Computed values

Calculations on monoclinic NiPdIr2Si2Ge2 (space group Pm) with PW91 (remark: doubtful: it includes the strain energy of another functional's geometry) yield an excess enthalpy over a mechanical mixture of Pm Ir2PdNiSi4 and Pm Ir2PdNiGe4 of 38.80 meV per atom.